Simulation summary

Calculations on ScZrPdCu (space group F-43m) with r²SCAN yield a density of states at the Fermi level of 0.82 per eV per atom.